At the HSE level, interstitial O atom in the vicinity of the a-HfO2/a-InGaZn4O7 interface (4.0 Å inside a-InGaZn4O7 from interface 2, coordinated by 1 O (q = +2) or 4 Zn (q = -2)) (remark: one site in one model) shows a net spin moment (charge state +1) of 1 μB, a length of the O atom's shortest bond, to O (charge state +1) of 1.308 Å, an intrinsic atomic orbital (IAO) charge of the O atom (charge state +1) of -0.29 e and a largest Hirshfeld spin of one atom, on O (charge state +1) of 0.58 μB.
At the PBEsol ΔSCF on r²SCAN+rVV10 geometries level, a C atom (bonded to 2 O, and to N and 2 Ta of the surface) of intact adsorbed CO2 on distorted cubic TaN(100) without adsorbates (surface coverage 0.65 nm⁻²) (remark: not checked against measurements; the thin slab distorts; the surface is metastable, as it has a lower form; the slab is probably too thin, so it may be 0.4 eV off; a bond of the surface opens) shows a core-level C 1s binding-energy shift (relative to C bonded to 2 O in gaseous CO2, after adding the adsorbate-free surface's work function) of -6.82 eV.
At the r²SCAN+rVV10 with HSE06 band edges level, interstitial silicon in stibnite Sb2S3 (space group Pnma) (remark: a lower state may be missing; such peaks were too low in GaN) shows an emission peak if radiative (hole capture at charge +3) of 0.69 eV.
According to r²SCAN+rVV10 with HSE06 band edges, a nickel substitutional on magnesium in ordered Mg0.5Zn0.5Se (space group P-4m2) (atomically ordered alloy) (remark: less sure for a partly filled d or f shell; the host's gap may be too narrow; this method missed its lab check) has a transition level above valence band (+1/0) of 0.54 eV, a transition level below conduction band (+1/0) of 2.40 eV, a transition level above valence band (0/-1) of 2.28 eV and a transition level below conduction band (0/-1) of 0.67 eV.
According to HSE06 on r²SCAN geometries, an O atom (bonded to 2 In and 1 Ga; 3.28 Å from the defect) at an O vacancy (charge 0; the missing O was bonded to 1 In and 2 Ga; nearest metals In at 1.5 Å, Ga at 1.9 Å, In at 3.2 Å, Ga at 3.2 Å and Ga at 3.4 Å) in In-Ga-O in the amorphous phase (In:Ga at. ratio 2:1) (remark: such values missed their lab check; a learned potential made the glass; includes a lasting rearrangement of the glass) has a quadrupole coupling C_Q of ¹⁷O of 5.45 MHz.
At the r²SCAN+rVV10 level, the reaction O(surface) + Br2(g) → 2 Br(surface) + 1/2 O2(g) on m-WO3(001), clean before modification, with 3.7 O nm⁻² converted to 2 Br each (1.08 nm² slab cell) (remark: not checked against measurements) shows a mean reaction energy (from zero up to this coverage) of 0.55 eV.
At the HISS level, a palladium substitutional on zirconium in monoclinic ZrO2 (space group P21/c) (overall spin moment 1 μB when the defect charge is -1, 0 μB when it is -2, metastable arrangement when it is -2) (remark: a lower electronic state was found; such values missed their lab check) shows an emission width at 0 K (electron capture at charge -1) of 0.58 eV.
According to r²SCAN, Si substituting for Cu at the coincidence interface of Al-terminated θ-CuAl2(001) with N-terminated WC-type TaN(0001) (solute replacing the most open Cu atom, one per 1.08 nm², 3:15 surface-cell coincidence, 15° rotation, strain on TaN 0.1% and -3.7%) (remark: not checked against measurements; an idealized interface, with no sites tried inside the TaN) has a segregation energy from a substitutional site in bulk CuAl2 (negative if bound) of -0.21 eV.
According to GGA-PBEsol, grain-boundary Mn in bcc Mo (Σ5 (001) twist) (1.01 at/nm² of solute) (remark: the same calculation in r2SCAN missed its lab check) has a segregation energy from its most stable site in bulk Mo (negative if bound) (most stable site) of -0.74 eV.
At the r²SCAN on HSE06 geometries level, vanadium (V, which isn't a vacancy) on Si's site in 3C-SiC (space group F-43m) (3C polytype, charge 0, spin 1/2, about D2d symmetry, nucleus: Si with 4 C at 1.89 Å, 4.36 Å from the atom with the most spin, mean of 4 alike) shows a net spin on the atom (in its Voronoi cell) of 0.000 electrons.
According to HISS, V_O with 2 H added near the interface of Al2O3 on Ga-terminated GaAs(001) (0.1 Å into the amorphous Al2O3 from interface 1, the upper cation-terminated (001) face of GaAs against Al2O3) (remark: one site in one model; includes a wider rearrangement of the stack; a lower structure may be missing; the passivant doesn't stay bonded at the defect; not checked against measurements) has a binding energy (positive if bound) relative to 2 free H atoms (Fermi level at the VBM of GaAs) of 4.74 eV.
According to RPBE-D3(0) on r²SCAN+rVV10 geometries, one Br atom on free-standing pristine monolayer 1H-WSe2 (remark: r2SCAN+rVV10 missed the one such barrier measured; bonds of the sheet break open; new bonds form within the sheet; partly strain, at r2SCAN+rVV10's lattice constant) has an energy relative to the free atom (at the transition state for passing through) of 7.18 eV and an energy relative to ½ Br2 (at the transition state for passing through) of 8.30 eV.
At the GGA-PBEsol level, a single Co adatom on Ta(110) under 3% of biaxial compression (remark: not checked against measurements; functionals disagree on its spin) shows a hopping diffusion barrier in the easiest direction of 0.517 eV.
According to HSE06 on r²SCAN geometries, an O atom (bonded to 2 Ga and 2 Zn; 3.99 Å from the defect) at an O vacancy holding one H (charge -1; as H on metal; the missing O was bonded to 2 In, 1 Ga and 1 Zn; nearest metals In at 1.8 Å, In at 2.2 Å, Ga at 2.4 Å, Zn at 2.8 Å and Zn at 3.4 Å) in amorphous phase of In-Ga-Zn-O with 2:1:3 cation stoichiometry (remark: such values missed their lab check; a learned potential made the glass; it may ionize in a larger cell; metals trap two of the electrons, and in HSE06 such forms are almost never as stable as charge +1; includes a lasting rearrangement of the glass) has a quadrupole coupling C_Q of ¹⁷O of 2.23 MHz.
At the r²SCAN on r²SCAN+rVV10 geometries level, a W atom (in Cl4W; bonded to 4 Cl, and to 5 Ti of the surface) of the adsorbed product of the step WCl5 → WCl4* + Cl* on clean Ti(0001) surface (surface coverage 0.84 nm⁻²) (remark: the product may have lower forms) shows a Bader charge of W (ground state) of 0.23 e, a Bader charge of W (with the core hole, counting its charge) of 0.01 e and an adsorbate's gain of Bader electrons with the core hole (which overstates the charge transfer) of 1.06.
At the LAK on r²SCAN geometries level, a Zn atom (bonded to 5 O; 3.98 Å from the defect) at an O vacancy holding one H (charge +1; as H on metal; the missing O was bonded to 4 Zn; nearest metals Zn at 1.9 Å, Zn at 1.9 Å, Zn at 1.9 Å, Zn at 2.2 Å and Ga at 3.4 Å) in amorphous phase of In-Ga-Zn-O with 5:1:6 cation stoichiometry (remark: such values missed their lab check; a learned potential made the glass) shows a quadrupole coupling C_Q of ⁶⁷Zn of 18.8 MHz.